Simulation summary

crystal  space group  system  theory  band gap by G0W0 from r2SCAN+U with spin-orbit coupling [eV]  splitting of the conduction edge between the spins by G0W0 from r2SCAN+U with spin-orbit coupling [eV]  margin from the conduction edge up to the lowest empty d level by G0W0 from r2SCAN+U with spin-orbit coupling [eV]
MoO6V3  No. 146  start: r²SCAN+U  spin-polarised G₀W₀@r2SCAN+U (with PBEsol+U's spin-orbit coupling added)  1.15  0.00  0.00